DFT results

Zr2CP (space group P4/mmm, tetragonal) by PBEsol => cell volume per atom 15.5 Å^3/atom